bond-order (force field) gives As1 Ga1 (+2% strain along the [111] axis, no transverse cell relaxation) a lowest optical phonon at the zone centre (negative if imaginary) of 297.4 cm⁻¹.
PBEsol gives zinc-blende MnN (-1% equibiaxial strain in (110)) a lowest optical phonon at the zone centre (negative if imaginary) of 512.1 cm⁻¹.
MACE-MPA-0+D3(BJ) (machine-learned potential) predicts that Ga1 O4 Pb1 Y1 in I4mm, no. 107 has a lowest optical phonon at the zone centre (negative if imaginary) of 56.88 cm⁻¹.
r2SCAN predicts that anatase (TiO2) (+3% equibiaxial strain in (001)) has a lowest optical phonon at the zone centre (negative if imaginary) of 42.64 cm⁻¹.
PET-OMat-S+D3(BJ) (machine-learned potential) gives Ga1 In3 S2 Se2 in P3m1, no. 156 (-1% equibiaxial strain in (0001)) a lowest optical phonon at the zone centre (negative if imaginary) of 19.03 cm⁻¹.
PBE+D2 predicts that Ge3 Si5 in P-43m, no. 215 (under 2 GPa) has a lowest optical phonon at the zone centre (negative if imaginary) of 88.97 cm⁻¹.
SevenNet-l3i5 (machine-learned potential) predicts that MgZnTe2 in P3m1 has a lowest optical phonon at the zone centre (negative if imaginary) of 40.14 cm⁻¹.
PBE+D3(BJ) gives H2 Li1 N1 in P-42_1m, no. 113 a lowest optical phonon at the zone centre (negative if imaginary) of 242.9 cm⁻¹, a mean electronic relative permittivity of 3.017, a long-wavelength refractive index (mean over directions) of 1.737 and a birefringence (extraordinary less ordinary index) of -0.040.
PET-OMAD-S (machine-learned potential) gives C1 Cu1 Ga1 in F-43m, no. 216 a lowest optical phonon at the zone centre (negative if imaginary) of 64.93 cm⁻¹.
GFN1-xTB (tight binding) gives Co3 Pt1 Si4 in R3, no. 146 a lowest optical phonon at the zone centre (negative if imaginary) of 92.99 cm⁻¹.
MACE-MPA-0 (machine-learned potential) predicts that Ge1 N2 Zn1 in R-3m, no. 166 has a lowest optical phonon at the zone centre (negative if imaginary) of -94.48 cm⁻¹.
PBEsol predicts that Cd1 Hg1 Te3 Zn1 in Imm2, no. 44 has a lowest optical phonon at the zone centre (negative if imaginary) of 26.26 cm⁻¹.
PET-OMat-S (machine-learned potential) predicts that Ge2 Mo3 Ni3 Si1 in P-6, no. 174 has a lowest optical phonon at the zone centre (negative if imaginary) of 112.5 cm⁻¹.
SevenNet-l3i5 (machine-learned potential) gives Hg2 Mn1 O6 Ti1 in P4/mmm, no. 123 a lowest optical phonon at the zone centre (negative if imaginary) of -189.6 cm⁻¹.
PET-MAD-S 1.6 (machine-learned potential) gives IrCuAl6 in P-6m2 a lowest optical phonon at the zone centre (negative if imaginary) of -63.49 cm⁻¹.
r2SCAN predicts that 2H-CuAlO2 in P6_3/mmc, no. 194 (ε_biax = -3.6% in the (0001) plane, all other strains zero) has a lowest optical phonon at the zone centre (negative if imaginary) of 72.58 cm⁻¹.
MACE-MPA-0 (machine-learned potential) predicts that La2 Lu1 O6 Y1 in P2_1/c, no. 14 has a lowest optical phonon at the zone centre (negative if imaginary) of 65.73 cm⁻¹.
PET-OMAD-S (machine-learned potential) gives YSc5N6 in P-3m1 a lowest optical phonon at the zone centre (negative if imaginary) of 103.6 cm⁻¹.
non-SCC DFTB (tight binding) predicts that wurtzite SiC (+0.75% equibiaxial strain in (0001)) has a lowest optical phonon at the zone centre (negative if imaginary) of 271.4 cm⁻¹.
MACE-MPA-0+D3(BJ) (machine-learned potential) predicts that Ge1 O12 Si4 Zr1 in C2, no. 5 has a lowest optical phonon at the zone centre (negative if imaginary) of 52.41 cm⁻¹.
MACE-MPA-0 (machine-learned potential) predicts that Cr3 Sb4 W1 in P2/m, no. 10 (remark: doubtful: it relaxed to a cell whose proportions differ from the given one's by over 8%) has a lowest optical phonon at the zone centre (negative if imaginary) of -66.76 cm⁻¹.
r2SCAN predicts that GeSi5 in Pmma has a lowest optical phonon at the zone centre (negative if imaginary) of 87.68 cm⁻¹.
r2SCAN gives As1 Ga4 P3 in Amm2, no. 38 (under 1.5 GPa) a lowest optical phonon at the zone centre (negative if imaginary) of 71.33 cm⁻¹, a mean electronic relative permittivity of 9.703 and a long-wavelength refractive index (mean over directions) of 3.115.
Vashishta (force field) gives alpha-quartz SiO2 (under 5 GPa) a lowest optical phonon at the zone centre (negative if imaginary) of 131.3 cm⁻¹.
PBE gives C1 Ge2 Si1 in Pmm2, no. 25 (-2% axial strain in the [010] direction) a lowest optical phonon at the zone centre (negative if imaginary) of 128.9 cm⁻¹.
LDA gives Ag3 Cu3 Sn2 in Pmm2, no. 25 a lowest optical phonon at the zone centre (negative if imaginary) of 57.57 cm⁻¹.
PBEsol predicts that H4 In1 Th2 in I4/mcm, no. 140 has a lowest optical phonon at the zone centre (negative if imaginary) of 32.84 cm⁻¹.
PBE gives cubic perovskite CsSnF3 (remark: doubtful) a lowest optical phonon at the zone centre (negative if imaginary) of -113.1 cm⁻¹.
LDA gives Mo1 P1 in P6_3/mmc, no. 194 (+2% equibiaxial strain in (0001)) a lowest optical phonon at the zone centre (negative if imaginary) of 179.3 cm⁻¹.
GFN1-xTB (tight binding) predicts that In1 N1 (ε_biax = +1.5% in the (0001) plane, all other strains zero) has a lowest optical phonon at the zone centre (negative if imaginary) of 68.36 cm⁻¹.
LDA predicts that BaAl4 in I4/mmm (+4.5% biaxial strain in the (001) plane) has a lowest optical phonon at the zone centre (negative if imaginary) of 61.59 cm⁻¹.
PET-OMat-S (machine-learned potential) predicts that Mg6 N2 P1 Sb1 in P4/mmm, no. 123 has a lowest optical phonon at the zone centre (negative if imaginary) of 122.7 cm⁻¹.